Computed values

crystal, space group, method, remark, result
Zn2Cu3O5, "C2/m, no. 12", r²SCAN, -, maximum local magnetic moment 0.57 Bohr magnetons; magnetization 0.00 T
Ac2O2Se (001), "Pnma, no. 62", r2SCAN+rVV10, -, VBM depth below vacuum 4.54 eV
WPN3, "R3m, no. 160", r2SCAN+rVV10, -, net magnetic moment μ 0.00 Bohr magnetons per atom
Rh8Tm3Sb4, "Fm-3m, no. 225", r²SCAN, 4f levels left out, calculated E_gap 0.00 eV
B2SeS2, I-42d, r2SCAN+rVV10, -, ΔE_f -0.40 eV atom⁻¹
V3FeZn2O11, "P-1, no. 2", r2SCAN+U, -, calculated E_gap 1.98 eV
PdCoSr2O4, "Pc, no. 7", r2SCAN+U, -, calculated E_gap 0.24 eV
Cs2SbH, I4mm, r2SCAN+rVV10, -, volume per atom 46.6 A^3/atom